formula  symmetry  method  elastic stiffness coefficient c33 [GPa]  elastic stiffness coefficient c44 [GPa]  largest local magnetic moment (spin contribution) [Bohr magnetons]  magneto-crystalline anisotropy energy per atom (positive values indicate an easy axis) [meV/atom]  magnetocrystalline anisotropy energy per unit volume (positive values favor an easy axis) [MJ/m³]  M_orb for the most magnetic atomic species [Bohr magnetons]
Cr-Ga compound CrGa2  P6/mmm, no. 191  PBEsol  199.8  23.97  2.738  0.043  0.480  -0.009